According to r2SCAN+U, CrO2 in I4_1/amd, #141 has a density of 4.45 g/cm³ and a states at Fermi level of 0.241 per eV per atom. When CrO2 (rutile, P42/mnm) is measured, the density is 4.89 g/cm³ (X-ray density).

According to PBE, Ta2Si in P6_222, #180 (no spin) has a density of 13.29 g/cm³, a cohesive energy of 7.50 eV/atom and a states at Fermi level of 0.61 per eV per atom. When Ta2Si (C16, I4/mcm) is measured, the density is 13.5 g/cm³.